DFT results

BeZn2STe2 in P63mc (-1.5% equibiaxial strain in (11-20)) was studied in DFT-HSE06, where its computed band gap equals 1.4 eV. MnAg2AuS4 in I-42m (-0.5% equibiaxial strain in (001)) was studied in DFT-HSE06 (remark: without LO-TO splitting), where its highest zone-center phonon equals 325 cm⁻¹. HfGa5 in Cmmm (at the lattice parameters of HfAl5) was studied in vdW-DF3-opt2, where its computed band gap equals 0.0 eV. NbPt in Pmma (uniaxial strain ε = +0.8% along [001]) was studied in DFT-PBEsol, where its volume equals 16 Å³ per atom. Within r²SCAN+D3(BJ), SnPtS4 in P-3m1 (under uniaxial strain of +4.5% in the [1-100] direction, other dimensions fixed) is found to have a computed band gap of 0.8 eV. Within DFT-r2SCAN, CuInSiS4 in I-4 is found to have a volume of 22 Å³ per atom. Within HISS, Mn3PdC in Pm-3m (remark: not the ground state) is found to have a volume of 14 Å³ per atom. Within PET-MAD-S 1.6 (machine-learned potential), NbSiP in P4/nmm is found to have a shear modulus (Hill average) of 84.10 GPa, a Young's modulus (Hill average) of 213.3 GPa, an elastic constant C11 of 274.7 GPa, an elastic constant C12 of 102.1 GPa, an elastic constant C13 of 69.49 GPa and an elastic constant C33 of 352.0 GPa. Within DFT-HSE06, Cs2KOI in P4/mmm is found to have a lattice constant a of 5.963 Å, a lattice constant c of 5.326 Å, a density of 3.927 g/cm³ and a mean distance to the nearest neighbour of 3.057 Å. CdHgZnS3 in Imm2 was studied in DFT-PBEsol (remark: doubtful), where its mean electronic relative permittivity equals 7.763, its mean lattice thermal conductivity at 300 K equals 2.444 W/(m K), its mean lattice thermal conductivity at 300 K with a single isotope of each element equals 2.495 W/(m K) and its long-wavelength refractive index (mean over directions) equals 2.786. ordered Mg0.25Cd0.75S0.25Te0.75 in P3m1 was studied in DFT-PBEsol, where its hole mass (harmonic mean over directions) equals 0.229 m_e, its shear modulus (Hill average) equals 13.89 GPa, its Young's modulus (Hill average) equals 37.57 GPa, its elastic constant C11 equals 62.38 GPa and its elastic constant C12 equals 34.84 GPa. Within DFT-HSE06, SrCuO2 in Cmmm is found to have a density of states within about 0.4 eV of the Fermi level of 0.146 states/eV per atom. ordered WS0.5Te0.5Se in Cm was studied in DFT (LDA) (remark: doubtful: it includes the strain energy of another functional's geometry), where its formation energy equals -0.5 eV per atom. TaCoRh2 in P4/mmm was studied in DFT-PBEsol, where its density of states within about 0.2 eV of the Fermi level equals 0.675 states/eV per atom, its mean Fermi velocity equals 4.009 10⁵ m/s, its shear modulus (Hill average) equals 159.8 GPa, its Young's modulus (Hill average) equals 403.9 GPa, its elastic constant C11 equals 434.9 GPa and its elastic constant C12 equals 198.9 GPa. Within DFT-PBEsol, Ga2Sc2BN5 in Imm2 is found to have a formation energy of -0.8 eV per atom. Within DFT-PBEsol, Sn2AsS in R-3m (uniaxial strain ε = -2.4% along [11-20]) is found to have a density of states within about 0.2 eV of the Fermi level of 0.505 states/eV per atom, a mean Fermi velocity of 6.879 10⁵ m/s and a uniaxial stress, positive in tension of -1.191 GPa.